First-principles data

1. gaseous MoFCl2, name: dichlorofluoromolybdenum: ωB97M-V//ωB97X-D3(BJ) change in the cation's energy on relaxing from the neutral's geometry -0.32 eV, change in the anion's energy on relaxing from the neutral's geometry -0.68 eV
2. t-Hf0.5Zr0.5O2:Y (P42/nmc) with 6.25% Y on the cation sublattice and 1.56% charge-compensating V_O on the O sublattice, polar-phase (111) in-plane lattice, ε∥ = +1%, this phase in its lowest-energy epitaxial orientation, single quasirandom Hf15Zr15Y2O63 supercell: PBEsol (remark: not checked against measurements; the tetragonal cell is distorted, and is tetragonal only on average) mean optical permittivity 5.25
3. Tc–I pair (neutral atoms, isolated), lowest unrestricted SCF solution located: scalar-relativistic CCSD(T) (remark: less sure, as one determinant describes the pair poorly; unlike r2SCAN's) net number of unpaired spins (2.4 Å apart) 4
4. Al1 N2 Ti1 in I41/amd, tetragonal, Sn diffusing by the vacancy mechanism, ordered compound, not a random alloy, X_N–V_N pair (X = migrating atom): optB86b-vdW on r2SCAN geometries (remark: the same calculation in r2SCAN missed its lab check) activation energy of diffusion at a fixed vacancy concentration 2.13 eV
5. the aqueous conversion of [Bi(C6H5N3)(H2O)7]³⁺ (dodecahedral, singlet, ligand bound by 1 ring N, protonated at ring N) to [Bi(C6H5N3)(H2O)7]³⁺ (square antiprismatic, singlet, ligand bound by 1 ring N, protonated at ring N), ligand, in any protonation state: benzotriazole: ωB97M-V/SMD//B3LYP-D4 with 12 explicit outer waters and a learned potential's vibrations (remark: not checked against measurements; unsure by about 10 kJ/mol) standard Gibbs energy change at 25 °C 4.0 kJ/mol
6. InGaZnO4 in P2/m, Li on Zn's site next to interstitial H, Ga and Zn ordered in rows, charge 0, C1 symmetry, local vibrational mode: the highest of 3, mainly a stretch of O-H: RPBE at r2SCAN's lattice (remark: rough, as the stretch pulls hard on its neighbours) harmonic wavenumber 2837 cm-1
7. V_Se–F_Se vacancy–substitution complex, coplanar, in isolated monolayer 2H-WSe2: r2SCAN+rVV10 (remark: the same atoms are lower as another defect; a lower bound, as the guest's own compounds aren't counted; not checked against measurements) formation energy when neutral (W-rich, with F from F2 gas) 0.54 eV, formation energy when neutral (Se-rich, with F from F2 gas) 2.16 eV
8. gas-phase EI fragmentation pathway RhH(OAc)2 + e⁻ → Rh(OAc)2 + H⁺ + 2e⁻: B2GP-PLYP-D3(BJ)//ωB97X-D3(BJ) (remark: not checked against measurements) thermochemical threshold energy at 0 K 16.14 eV
9. holes self-trapped as a peroxide in the +2 charge state in amorphous indium gallium oxide (In:Ga atomic ratio 2:1), averaged over sites at the valence band maximum: DD-PBE0 (remark: a learned potential made the glass; not checked against measurements, and a related check on crystals missed) transition level below conduction band (+2/0) 1.63 eV, transition level above valence band (+2/0) 1.60 eV
10. In1 P1, Co-on-In substitution: r2SCAN+rVV10 with HSE06 band edges (remark: a charge may not be stable; a further charge may be stable; this method missed its lab check) highest stable charge 2 e
11. the reaction RhF6* + SiCl3* → RhF5* + SiCl3F* on Si-terminated MnP-type RhSi(011) (axes b < a < c): harmonic transition-state theory on optB88-vdW//rev-vdW-DF2 (remark: the same calculation in rev-vdW-DF2 missed its lab check on barriers; no saddle, as the path falls straight to the products; further bonds break past the saddle) log10 of the forward rate constant in s⁻¹ (200 °C, per site at unit coverages) 3.3, log10 of the forward rate constant in s⁻¹ (300 °C, per site at unit coverages) 4.7, log10 of the forward rate constant in s⁻¹ (400 °C, per site at unit coverages) 5.8, log10 of the backward rate constant in s⁻¹ (300 °C, per site at unit coverages) -9.8
12. atomic Cl adsorbed on bare C54-TiSi2(001), 0.64 adsorbates per nm²: rev-vdW-DF2 (remark: not checked against measurements; the clean slab may have lower forms; the thin slab distorts; the surface is metastable, as it has a lower form; a bond of the surface opens) adsorption energy (negative if bound) -4.25 eV, adsorption energy (against half a free Cl2 molecule) -2.84 eV